[r²SCAN+U] NaV4O8 [C2/m], element: Na: voltage averaged over the extraction of all sodium = 2.59 V